DFT results

Crystal & Space group & Case & Method & Remark & Result \\
\hline
SiBrCH3(a) → CH3(a) + SiBr(a) at the Si-terminated WSi2(112) surface, tetragonal polymorph & - & - & optB88-vdW//rev-vdW-DF2 & the same calculation in rev-vdW-DF2 missed its lab check; a much lower path may exist & activation barrier relative to the adsorbed reactant 1.44 eV \\
gas-phase dissociation SnEt3 → SnEt2 + C2H5 & - & - & PBE0-D3(BJ)//ωB97X-D3(BJ) & not checked against measurements & ΔE_diss(0 K) 1.52 eV \\
zinc(II) oxide & - & complex formed by a magnesium-on-zinc substitution and a zinc monovacancy (Mg_Zn–V_Zn), charge +1, spin 3/2, about Cs symmetry, nucleus: Zn with 4 O at 1.94 to 2.01 Å, 2.01 Å from the atom with the most spin, mean of 2 alike & HSE06 & the isotropic part lacks core polarization & ⁶⁷Zn HFC tensor eigenvalue of least magnitude -4.86 MHz; principal component of A(⁶⁷Zn) with the second-largest absolute value -7.10 MHz; ⁶⁷Zn HFC tensor eigenvalue of greatest magnitude -7.22 MHz \\
titanium disilicide & Cmcm, No. 63 & fluorine interstitial (F_i), under 1 bar each of HF and H2, if no compound forms & PBEsol on rescaled r2SCAN geometries & not checked against measurements & log10 of the fluorine solubility (atoms per host atom) at 100 °C -50.0; log10 of the fluorine solubility (atoms per host atom) at 400 °C -29.8; log10 of the fluorine solubility (atoms per host atom) at 800 °C -20.3 \\
HF adsorbed on a bare InP(110) slab & - & coverage 0.68 per nm², intact & ωB97M-V//r2SCAN+rVV10 & the same calculation in r2SCAN+rVV10 missed its lab check & E_slab+ads − E_slab − E_ads,free -0.60 eV \\
polar orthorhombic (Pca21) HfO2 with La on 12.5% of the cation sites and W on 6.25% of the cation sites & - & stress-free, one quasi-random Hf26La4W2O64 cell, single domain, axis 1 the long one and 3 along the polarization as counted from fluorite & PBEsol & not checked against measurements & stiffness coefficient C44 73 GPa; stiffness coefficient C55 62 GPa; stiffness coefficient C66 93 GPa \\
CuAu-type NaBi & - & r2SCAN structure & r2SCAN with spin–orbit coupling & without dispersion, so weakly bound layers or chains may lie too far apart; the lattice has imaginary phonons at 295 K in one or more functionals & specific Sharvin conductance, (001) plane 0.162 ×10¹⁵ S/m²; specific Sharvin conductance, (100) plane 0.476 ×10¹⁵ S/m²; specific Sharvin conductance, (110) plane 0.548 ×10¹⁵ S/m²; specific Sharvin conductance, (101) plane 0.408 ×10¹⁵ S/m²; specific Sharvin conductance, (111) plane 0.509 ×10¹⁵ S/m² \\
polar orthorhombic (Pca21) HfO2 with Y on 3.12% of the cation sites, Gd on 3.12% of the cation sites and compensating vacancies on 1.56% of the O sites & - & stress-free, one quasi-random Hf30YGdO63 cell, single domain, axis 1 the long one and 3 along the polarization as counted from fluorite & HSE06 & not checked against measurements & stiffness coefficient C44 92 GPa; stiffness coefficient C55 79 GPa; stiffness coefficient C66 119 GPa \\
ruthenium metal & P6_3/mmc, No. 194 & V solute–vacancy exchange jump into a neighboring Ru site, 2.64 Å jump with fractional vector 0.33, 0.67, 0.5 & PBEsol & not checked against measurements & migration energy Em 1.20 eV \\
titanium monosilicide & Pnma, No. 62 & (111)-oriented surface, outer planes as cut: Si/Ti/Ti/Si at depths of 0.0/0.3/0.5/0.8 Å, axes: 6.5 × 3.6 × 5.0 Å & optB88-vdW//rev-vdW-DF2 & not checked against measurements & surface energy 2.33 J m-2 \\
perovskite SrTiO3 with 1 Ba for Sr in 8 formula units & - & stress-free, space group P1, pseudocubic axes a ≤ b ≤ c & LDA & the same calculation in r2SCAN+rVV10 missed its lab check; functionals disagree on how polar it is; the cell is polar, so this may be a frozen ferroelectric's response; omits the quantum motion that keeps real SrTiO3 non-polar & soft TO mode frequency for E ∥ a 43 1/cm; soft-mode frequency (E ∥ b) 30 1/cm; soft phonon frequency for polarization along c 30 1/cm; soft-mode fraction of the ionic dielectric constant along a 0.87; fractional soft-mode contribution to ε_ion along b 0.19; fractional soft-mode contribution to ε_ion along c 0.30 \\
amorphous HfO2 layer between (001)-oriented TiN electrodes & - & Ti atom (bonded to 5 N at 2.03 to 2.12 Å; 2.2 Å from the defect's centre; 2.1 Å into the electrode from the electrode's outer plane) at an N vacancy (4.2 Å into the electrode from the electrode's outer plane) in a stack & LAK ΔSCF on r2SCAN geometries & atoms' shifts narrowly missed their lab check; one small model of the interface; the stack has a lower, rebuilt form & Ti 2p3/2 XPS peak position in binding energy (EF = 0, calibrated to one measured peak) 454.69 eV; Ti 2p XPS chemical shift from the mean line of the electrode interior in the defect-free stack -0.37 eV \\